Computed values

1. AlSnS2 (space group R-3m, #166), (11-20) facet, film thickness 5.2 Å: GGA-PBEsol calculated band gap 0.00 eV
2. FePd2Au (space group P4/mmm), (110) surface, 7.8 Å film: vdW-DF-cx calculated band gap 0.00 eV
3. AgSbS2 (silver antimony sulfide) (space group P4mm, #99), (100) facet, film thickness 11.0 Å: HSE calculated band gap 1.42 eV; vs experimental value: bulk AgSbS2 (phase not stated): band gap 1.72 eV
4. GdFe2B2 (space group I4/mmm, #139), (100) facet, film thickness 7.2 Å: HSE calculated band gap 0.00 eV
5. In3GaAl2As2P4 (space group Cm): r²SCAN+D3(BJ) calculated band gap 1.56 eV
6. CoNiB (space group Fdd2, #43), (010) facet, film thickness 9.2 Å: GGA-PBEsol calculated band gap 0.00 eV
7. SbSeCl (space group R-3m, #166), nanosheet, 3-layer: HSE06+D3 calculated band gap 1.53 eV
8. Ca2MgO3 (space group Immm, #71): HSEsol calculated band gap 5.76 eV
9. Sr2Nb2O7 (space group C2/m), (110) surface, 5.6 Å film: HSE calculated band gap 5.44 eV; vs experimental value: bulk Sr2Nb2O7 (phase not stated): band gap 3.9 eV (indirect, with tail to 3.4 eV, photoelectrolysis quantum efficiency)
10. Y5RhPd4 (space group P4/mmm, #123), (101) facet, film thickness 10.1 Å: r²SCAN calculated band gap 0.00 eV
11. BaAu2GaGe (space group P4/nmm, #129), (100) facet, film thickness 9.2 Å: GGA-PBEsol calculated band gap 0.00 eV
12. ordered Li3As0.5P0.5 (space group Amm2, #38): WC calculated band gap 0.56 eV